Formula  System  Theory  Remark  Algebraically smallest Hirshfeld charge of an individual lithium atom [e]  Highest Hirshfeld charge on any Li atom [e]  Algebraically smallest Hirshfeld charge of an individual chlorine atom [e]  Highest Hirshfeld charge on any Cl atom [e]  Minimum Li atomic spin population (Hirshfeld)  Highest Hirshfeld spin population among the lithium atoms
gaseous [(LiCl)2]⁻  doublet, rearranged, anion of: lithium chloride dimer  ωB97X-D3(BJ)  the ion is at best metastable  -0.24  0.30  -0.61  -0.45  0.03  0.94